At the r2SCAN+U level, MnThTa2O6 (manganese thorium tantalum oxide) (space group Imm2) shows a formation energy from the elements of -3.0 eV atom⁻¹.
At the r2SCAN+U+rVV10 level, CsMoCl4 (cesium molybdenum chloride) (space group C2/m) shows a formation energy from the elements of -1.6 eV atom⁻¹.
According to r2SCAN+U, V5O6 (vanadium oxide) (space group C2/m) has a formation energy from the elements of -2.3 eV atom⁻¹.
At the r2SCAN meta-GGA level, intermetallic Sc2Pt2Pb (space group P4/mbm) shows a formation energy from the elements of -1.1 eV atom⁻¹.
According to r2SCAN+rVV10, CdSiAs2 (space group Pna21) has a formation energy from the elements of -0.2 eV atom⁻¹. Experimentally, CdSiAs2 (I-42d) has a formation enthalpy of -74.5 kJ/mol.
According to r2SCAN meta-GGA, MnTi3N4 (space group Pm-3m) has a formation energy from the elements of -1.6 eV atom⁻¹.
According to r2SCAN meta-GGA, intermetallic ScPd2Hg (space group Fm-3m) has a formation energy from the elements of -0.7 eV atom⁻¹.
According to r2SCAN meta-GGA, intermetallic Fe2RhPt4Cu (space group P4mm) has a formation energy from the elements of -0.2 eV atom⁻¹.